We ran DFT (PBEsol) on MnWB in P4/mbm (remark: without LO-TO splitting) and found that its highest Γ-point phonon frequency is 723 1/cm.
We ran r2SCAN+D3(BJ) on C16H6F4N2O2 in P21/c (at 6 GPa) (remark: without LO-TO splitting) and found that its highest Γ-point phonon frequency is 3411 1/cm.